crystal & space group & method & remark & result \\
\hline
orthorhombic Co6 Pt5 Ti1 & Cmmm & EAM (force field) & without LO-TO splitting & top optical phonon 294 cm⁻¹ \\
monoclinic Hf1 Mo2 N4 V1 & Cm & N12 & doubtful: it includes the strain energy of another functional's geometry & energy of formation -0.72 eV per atom \\
rhombohedral Pd2 Pt1 Sc4 Zn1 & R$\bar{3}$m & LDA & doubtful: it includes the strain energy of another functional's geometry & energy of formation -0.86 eV per atom \\
tetragonal ordered HgS$_{0.8}$Te$_{0.2}$ & I$\bar{4}$ & TASK & - & median energy of the optical transitions 3.175 eV \\